Calculated properties

single Co adatom on a monolayer of Co adopting the in-plane lattice of Cu(100) by transition-state theory on r²SCAN+rVV10 with PBEsol's prefactor (remark: not checked against measurements; the added element's arrangement is assumed; the prefactor is assumed, and may be tenfold off) => rate per path of the adatom exchange mechanism with a surface-layer atom at 25 °C 9.3e-06 s⁻¹, rate per path of the adatom exchange mechanism with a surface-layer atom at 100 °C 0.031 s⁻¹, rate per path of the adatom exchange mechanism with a surface-layer atom at 250 °C 330 s⁻¹, rate per path of the adatom exchange mechanism with a surface-layer atom at 400 °C 55000 s⁻¹
wurtzite cadmium monosulfide (P63mc), carbon atom occupying a cadmium lattice site by r²SCAN+rVV10 => Q_Bader(C), q = +2 -0.41 e, Q_Bader(C), q = +1 -0.34 e, Q_Bader(C), q = 0 -0.40 e
SiF on the Co/Si-terminated (100) surface of CoSi by rev-vdW-DF2 (remark: this method missed its lab check) => ΔEf (vs. HF(g), SiH4(g), H2(g)) -1.53 eV
β-Ga2O3 (C2/m), Er on Ga's site, octahedral Ga site, neutral, 1e20 defects/cm³ by HSE06 (partly with r²SCAN force constants) + T-matrix and Boltzmann transport (remark: the same calculation in r2SCAN missed its lab check) => mean inverse phonon lifetime at 1.5 THz from the defect mass difference alone 1.2 ns⁻¹, mean inverse phonon lifetime at 2 THz from the defect mass difference alone 6.3 ns⁻¹, mean inverse phonon lifetime at 3 THz from the defect mass difference alone 70 ns⁻¹, mean inverse phonon lifetime at 4 THz from the defect mass difference alone 53 ns⁻¹, mean inverse phonon lifetime at 6 THz from the defect mass difference alone 25 ns⁻¹
SiF4 adsorbed on bare NiSi(010), in the setting Pnma, whose b is the shortest axis, coverage 0.89 per nm², intact by r²SCAN+rVV10 (remark: the thin slab distorts; the surface is metastable, as it has a lower form; at best metastable, as a reacted form is lower in r2SCAN+rVV10) => sum of the net atomic Bader charges over the adsorbate -0.06 e, work function change upon adsorption -0.08 eV
aluminium nitride, pair made of a germanium atom occupying an aluminum lattice site and an oxygen atom occupying a nitrogen lattice site, charge state 0 by r2SCAN (remark: such values missed their lab check, which had only other elements) => initial-state Al 2p core-level shift (CLS) in binding energy vs. pristine bulk, mean over 2 atoms 2.2 Å from the defect centre 0.28 eV, initial-state Al 2p core-level binding energy shift relative to the pristine crystal for an atom 2.3 Å from the defect center 0.15 eV, initial-state Al 2p core-level binding energy shift relative to the pristine crystal for an atom 2.9 Å from the defect center 0.14 eV, initial-state Al 2p core-level shift (CLS) in binding energy vs. pristine bulk, mean over 3 atoms 4.1 Å from the defect centre -0.01 eV, initial-state Al 2p core-level binding energy shift relative to the pristine crystal for an atom 5.2 Å from the defect center -0.23 eV
an isolated pair of neutral N and Pt atoms, lowest electronic state found, head-on collision, by centre-of-mass energy by scalar-relativistic CCSD(T) (remark: not checked against measurements) => r_min at 300 eV 0.671 Å, r_min at 1000 eV 0.4706 Å, r_min at 3000 eV 0.3166 Å
InGaZnO4 in the amorphous state, O atom (bonded to 2 In and 1 Ga; 3.10 Å from the defect) at an O vacancy holding two H (charge +2; as one H on metal and a hydroxyl; the missing O was bonded to 3 In and 1 Zn; nearest metals In at 1.8 Å, Zn at 2.0 Å, In at 2.4 Å, In at 2.6 Å and Ga at 3.5 Å) by LAK on r²SCAN geometries (remark: such values missed their lab check; a learned potential made the glass; includes a lasting rearrangement of the glass) => C_Q (e²qQ/h) of ¹⁷O 5.37 MHz
cubic ScAl (Pm-3m), scandium–aluminum divacancy by RPBE (remark: the same calculation in r2SCAN missed its lab check on diffusion in compounds) => diffusion energy barrier 1.09 eV, diffusion activation energy Q, E_f + Em, stoichiometric composition at 300 °C 2.55 eV, Em relative to the lowest metastable minimum on the path 0.81 eV
reactant-side complex in the gas-phase protolytic ligand exchange MoCl4 + (CH3)2NNH2 → Mo(CH3N(CH3)NH)Cl3 + HCl, on the triplet surface by PW6B95-D3(BJ)//ωB97X-D3(BJ) (remark: not checked against measurements) => H_rel (298 K, separated reactants as zero) -110.2 kJ/mol
alpha-quartz SiO2 (P3221), P on Si's site next to interstitial H, charge -1, spin 1/2, about C1 symmetry, nucleus: Si with 4 O at 1.59 to 1.63 Å, 2.96 Å from the atom with the most spin by HSE06 (remark: this charge is never the stable one; the isotropic part lacks core polarization) => smallest-magnitude principal value of the ²⁹Si hyperfine tensor 5.31 MHz, ²⁹Si A-tensor principal component of second-largest magnitude 6.48 MHz, silicon-29 hyperfine interaction along the principal axis of strongest coupling 7.07 MHz
surface reaction Al(N(CH3)2)2(acac)(ads) → Al(N(CH3)2)(acac)(ads) + N(CH3)2(ads) on Al/Rh-terminated RhAl(110), acac: acetylacetonate by r²SCAN+rVV10//rev-vdW-DF2 (remark: this method puts whole depositions too far uphill) => energy change of the surface reaction, each species adsorbed on its own -0.31 eV
unsupported 5-cation-layer Hf0.5Zr0.5O2 (112) slab cleaved from the tetragonal P42/nmc phase, 3.6 x 3.6 x 5.2 Å reference cell for hkl, interleaved Hf and Zr planes, uncovered surfaces by r²SCAN+rVV10 (remark: not checked against measurements; the film left that phase as it relaxed, and what it became depends on the search) => layer-averaged cation Bader charge (cation layer 1 from the surface, mean of top and bottom) 2.59 e, layer-averaged cation Bader charge (cation layer 2 from the surface, mean of top and bottom) 2.64 e, layer-averaged cation Bader charge (cation layer 3 from the surface, mean of top and bottom) 2.69 e
SiF3I bound to the silicon-terminated (10-11) face of hexagonal-phase MoSi2 by optB88-vdW//rev-vdW-DF2 (remark: the same calculation in rev-vdW-DF2 missed its lab check on binding energies) => harmonic free energy of adsorption at 10 Pa and 200 °C 0.78 eV, harmonic free energy of adsorption at 10 Pa and 300 °C 1.02 eV, harmonic free energy of adsorption at 10 Pa and 400 °C 1.26 eV
monoclinic hafnium(IV) oxide, iron atom occupying a hafnium lattice site, charge -1, spin 5/2, about C1 symmetry, nucleus: Fe with 6 O at 1.96 to 2.30 Å, part of the defect and with the most spin by HSE06 (remark: transition-metal guests' couplings missed their lab check; the orbital term is left out, and may be large) => A_iso(⁵⁷Fe) -21.3 MHz, anisotropic ⁵⁷Fe hyperfine coupling constant b (A∥ = a + 2b) 0.10 MHz
monoclinic HfO2, space group P21/c, with Al on 3.12% and Nb on 3.12% of cation sites, no applied stress, one SQS realization with cell contents Hf30AlNbO64 by r²SCAN+rVV10 (remark: not checked against measurements) => shortest edge length of the pseudo-cubic unit cell 5.078 Å, pseudocubic lattice parameter bpc, with apc ≤ bpc ≤ cpc 5.155 Å, long-axis lattice parameter of the pseudocubic cell 5.264 Å